Simulation summary

4H-SiC (P63mc), F on C's site next to a vacancy of C, on the hexagonal site of C and the quasi-cubic site of C, net spin 0 μB at charge +1 and 1 μB at charge 0, in a metastable form at charge 0
functional: r2SCAN
remark: it has rearranged away from the named sites; such barriers missed their lab check, and real ones can be far lower
Marcus electron-capture barrier, q = +1: 0.03 eV
classical hole capture barrier at charge 0 from the configuration coordinate diagram: 1.77 eV
non-radiative hole-capture barrier by Marcus theory, starting from charge state 0: 1.24 eV

monoclinic HfO2 (P21/c), Ca on Hf's site next to a vacancy of O, on the O site with 3 Hf neighbours at a mean 2.08 Å, net spin 0 μB at charge +2 and 1 μB at charge +1, in a metastable form at charge +1
functional: HSE06
remark: one charge is never the lowest (negative U); such barriers missed their lab check, and real ones can be far lower
Marcus electron-capture barrier, q = +2: 0.09 eV

θ-aluminum(III) oxide, O-site N (NO), oxygen site having 3 aluminum neighbours, mean distance 1.83 Å, excess of spin-up over spin-down worth 1 μB at charge +2 and 0 μB at charge +1, charge +1 relaxed to a metastable form
functional: HISS
remark: such barriers missed their lab check, and real ones can be far lower
Marcus electron-capture barrier, q = +2: 1.43 eV
classical hole capture barrier at charge +1 from the configuration coordinate diagram: 0.00 eV
non-radiative hole-capture barrier by Marcus theory, starting from charge state +1: 0.01 eV

beta-Ga2O3 (C2/m), Ca on Ga's site next to a vacancy of Ga, on the Ga site with 4 O neighbours at a mean 1.84 Å and the Ga site with 6 O neighbours at a mean 2.00 Å, net spin 2 μB at charge 0 and 1 μB at charge -1
functional: r2SCAN
remark: the same atoms are lower as another defect; the spin is unsure; such barriers missed their lab check, and real ones can be far lower
Marcus electron-capture barrier, q = 0: 0.44 eV

ordered Hf$_{0.5}$Zr$_{0.5}$O$_{2}$ (Pc), Hf-site Sb (SbHf), total spin moment of 1 μB in the -2 charge state and 0 μB in the -3 charge state, with a metastable structure in the -2 charge state
functional: r2SCAN
remark: one charge is never the lowest (negative U); the same atoms are lower as another defect; the host also self-traps holes; such barriers missed their lab check, and real ones can be far lower
non-radiative hole-capture barrier by Marcus theory, starting from charge state -3: 1.75 eV

alpha-quartz silicon(IV) oxide (P3$_{2}$21), Si-site Tc (TcSi), M$_{tot}$ = 3 μ_B at q = 0, M$_{tot}$ = 4 μ_B at q = -1
functional: DD-r2SCAN
remark: other motions may carry the capture; such barriers missed their lab check, and real ones can be far lower
Marcus electron-capture barrier, q = 0: 0.91 eV

wurtzite GaN (P63mc), interstitial Ta, net spin 1 μB at charge +2 and 0 μB at charge +1, in a metastable form at charge +1
functional: DD-r2SCAN
remark: the same atoms are lower as another defect; a lower electronic state was found; such barriers missed their lab check, and real ones can be far lower
Marcus electron-capture barrier, q = +2: 0.08 eV